Simulation summary

Task: estimate the DFT (PBEsol) result for SnS-type Janus monolayer PbSnS2 having Sn–S atoms on the top face and Pb–S atoms on the bottom face (relaxed from a polar start) (remark: not checked against measurements).
Answer: lattice constant along the armchair axis 4.142 Å, lattice constant along the zigzag axis 4.108 Å, thickness between its outer atomic planes 2.81 Å, polar displacement of the metals along the armchair axis 0.120 Å, in-plane 2D polarization 108 pC/m and electrostatic potential step (vacuum above minus below) -0.690 V